Calculated properties

Compound & Case & Theory & Remark & log10(R_W(110)/R_Si$_3$N$_4$) for uptake at 150 °C & log10(R_W(110)/R_Si$_3$N$_4$) for uptake at 250 °C \\
\hline
bare W(110) versus amorphous Si$_3$N$_4$ with 4.3 NH$_2$ and 4.3 NH per nm² & initial uptake of HfCl4 after the inhibitor trimethoxy(phenyl)silane (100 Pa; a full layer wherever it stays), at 10 Pa precursor & transition-state theory on rev-vdW-DF2//r2SCAN+rVV10 (no better than guessing on published processes) & this method missed its lab check on sticking probabilities; first steps on ideal surfaces, not a film's selectivity; one patch of a glass that a learned potential made; the slab has a lower form; this approach missed its lab check on selectivity; uptake on Si3N4 may be too high; uptake on W(110) may be too high & 0.0 & 0.0 \\